Simulation summary

Formula	Symmetry	Theory	Total magnetic moment per atom [μ_B/atom]
Bi4O7	P-1	r²SCAN+rVV10	0.00